First-principles data

HISS gives Sb substituting for S (next to 2 Ta and 1 Zr) in ZrTaS4 (P2/m) (1 in 16) (remark: doubtful: the average over energy may be far from the value at the Fermi level itself, and can even change the other way) a mean density of states in a window of roughly ±0.4 eV centred on EF of 0.226 states/eV per atom. r2SCAN predicts that a (100) slab of Al8Mo3 (C2/m) (4.5 Å film) has a mean density of states in a window of roughly ±0.2 eV centred on EF of 0.548 states/eV per atom. PET-OMAD-S (machine-learned potential) gives La3Ba (P4/mmm) (remark: doubtful: it relaxed to a cell whose proportions differ from the given one's by over 8%) an enthalpy of formation of 0.1 eV atom⁻¹. PET-OMat-S (machine-learned potential) gives MoVGe4 (Cmme) a Voigt–Reuss–Hill shear modulus of 110.6 GPa, a Young's modulus E in the Hill approximation of 264.5 GPa, a Hill-averaged Poisson ratio of 0.196, a longitudinal wave speed cL in a polycrystal of 6.049 km s⁻¹, an aggregate shear-wave velocity VS of 3.721 km s⁻¹ and a Debye temperature from elastic constants of 494.0 K. HISS gives a (11-20) slab of InAuSc (P-6m2) (9.3 Å film) a calculated Eg of 0.0 eV. HLE17 predicts that neutral Nb on the Zr site (next to 1 C and 5 N) in NbZr5CN5 (P4/mmm) (48-atom cell) has a mean density of states in a window of roughly ±0.4 eV centred on EF of 0.338 states/eV per atom. M11 gives BaOsTeO6 (P312) a calculated gap between the highest occupied and lowest unoccupied levels of 6.924 eV and a max. atomic spin moment ms of 1.670 Bohr magnetons. HSE06 gives a (010) slab of HgPb2S2I2 (C2/m) (8.9 Å film) an electron affinity (EA) of 3.2 eV. PBEsol predicts that Cd substituting for Cu in CuPtCoTi (Pmmm) (1 in 8) has a unit-cell parameter a of 3.515 angstrom, a length of lattice vector b of 3.760 angstrom, a unit-cell edge length c of 3.918 angstrom, a ⟨dNN⟩ (dopant site, 12-fold coordination) of 2.711 angstrom and a relative change in mean atomic volume of 1.955 %. WC predicts that a (100) slab of AgCsCl2 (P4/nmm) (9.9 Å film) (remark: doubtful: it includes the strain energy of another functional's geometry) has a surface formation energy of 0.2 J/m². r2SCAN gives a (110) slab of InCuRhZr (F-43m) (4.5 Å film) a mean density of states in a window of roughly ±0.2 eV centred on EF of 1.147 states/eV per atom. HSE06 gives neutral Pd on the Al site (14-fold site) in Al3CuPd4 (P4/mmm) (32-atom cell, from the pure elements) (remark: doubtful: it includes the strain energy of another functional's geometry) a defect formation energy of 1.3 eV.